Computed values

We ran DFT (PBEsol) on the (101) surface of Al₄Ag in I4/mmm (thickness t = 11.4 Å) and found that its electron work function is 4.24 eV.